Computed values

[DFT-PBEsol] monoclinic Cd4ZnHgTe6 in Pm, +2.25% uniaxial strain along [010]: hole effective mass (harmonic mean over directions) = 0.113 m_0, elastic strain energy = 2.105 meV atom⁻¹, uniaxial tensile stress (negative in compression) = 0.903 GPa
[WC] tetragonal NbAg in P4/mmm, on the lattice of NbRu: DOS within ~0.2 eV of E_F = 1.054 states/eV per atom
[DFT (r2SCAN)] orthorhombic Sr2CaV2O6 in Imm2: total magnetic moment per atom = 0.36 μB/atom
[PBE+D3(BJ)] Sn3S4Se2 in P-3m1: CBM effective mass = 0.35 m_0